Simulation summary

[HSE06-D3(BJ)//r2SCAN+rVV10] β-ZrF4 (100) surface, reaction Zr* + 4 F* + 3 HI(g) → Zr vacancy + ZrFI3(g) + 3 HF(g) at a top Zr atom (originally bonded to 6 F), 1.54 nm² cell (remark: r2SCAN+rVV10 missed its lab check on which materials etch): ΔE_rxn per atom removed (overall reaction) = 3.71 eV
[r2SCAN+rVV10] α-AlF3(01-12) at its fivefold site, reaction Al* + 3 F* + 2 SiBr4(g) → Al vacancy + AlFBr2(g) + 2 SiFBr3(g) at a top Al atom (originally bonded to 5 F), 1.92 nm² cell (remark: this method missed its lab check on which materials etch): ΔE_rxn per atom removed (overall reaction) = 5.04 eV